Calculated properties

HSE06 run on alpha-Al2O3 (R-3c), Ca on Al's site next to Ti on Al's site finished: ε(-/2-) − Ev = 6.73 eV, Ec − ε(-/2-) = 1.38 eV
r²SCAN with HSE06 band edges run on β-BaCu4S3, Vac_Cu center, 8f site at (0, 0.09, 0.52) (remark: The perfect crystal gains by a distortion that a defect or a carrier set off in another calculation, so it is probably unstable at 0 K, and these numbers are for the undistorted form) finished: ε(0/-) − Ev = 0.01 eV, Ec − ε(0/-) = 0.87 eV
HSE06 run on Cl6Cs2Ge (Fm-3m), Sb_Ge center finished: ε(+/0) − Ev = 2.01 eV, Ec − ε(+/0) = 1.46 eV, ε(0/-) − Ev = 2.71 eV, Ec − ε(0/-) = 0.76 eV
HSE06 run on InAsSe3 (Cmc21), Se vacancy, site 4a at 0 0.08 0.34 (remark: further charges may be stable) finished: ε(2+/0) − Ev = 1.00 eV, Ec − ε(2+/0) = 0.22 eV, ε(0/2-) − Ev = 1.09 eV, Ec − ε(0/2-) = 0.13 eV
HSE06 run on F2OPt (Pca2_1), S_F center, 4a position with (x, y, z) = (0.16, 0.73, 0.17) finished: ε(+/0) − Ev = 0.61 eV, Ec − ε(+/0) = 1.80 eV
DD-RSH-CAM run on Sr3W2O9 (C2/c), O vacancy, site 8f at 0.16 0.01 0.41 (remark: further charges may be stable) finished: ε(2+/+) − Ev = 4.39 eV, Ec − ε(2+/+) = 1.07 eV, ε(+/0) − Ev = 4.62 eV, Ec − ε(+/0) = 0.83 eV
r²SCAN with HSE06 band edges run on o-HfO2 (Pca2_1), Ni_Hf center finished: ε(2+/+) − Ev = 0.87 eV, Ec − ε(2+/+) = 5.21 eV, ε(+/0) − Ev = 0.95 eV, Ec − ε(+/0) = 5.14 eV, ε(0/-) − Ev = 1.37 eV, Ec − ε(0/-) = 4.72 eV
HSE06 run on α-La2O6W, H_i center (remark: further charges may be stable) finished: ε(+/-) − Ev = 3.61 eV, Ec − ε(+/-) = 0.73 eV